| Compound | Symmetry | System | Functional | Remark | E − E(P63mc ordering) [meV/atom] |
|---|---|---|---|---|---|
| C2PbSi | P3m1 | P3m1 order with 12% unlike pairs | PBE | - | 39.69 |
| C2SiZr | P3m1 | P3m1 order with 25% unlike pairs | PBEsol | - | -38.80 |
| C2NbSi | P3m1 | P3m1 order with 38% unlike pairs | BLYP | doubtful: it includes the strain energy of another functional's geometry | -49.48 |